Simulation summary

F-decorated O vacancy near the interface of amorphous HfO2 on amorphous In2O3, distance from interface 1 into the amorphous In2O3: 0.6 Å / r2SCAN meta-GGA (remark: one site in one model; a lower structure may be missing; not checked against measurements) / binding energy (positive if bound) relative to interstitial F 5.8 Å into the amorphous In2O3 (Fermi level at the VBM of amorphous In2O3): 0.47 eV / binding energy (positive if bound) relative to interstitial F 5.8 Å into the amorphous In2O3 (Fermi level at mid-gap of amorphous In2O3): 1.40 eV / binding energy (positive if bound) relative to interstitial F 5.8 Å into the amorphous In2O3 (Fermi level at the CBM of amorphous In2O3): 1.40 eV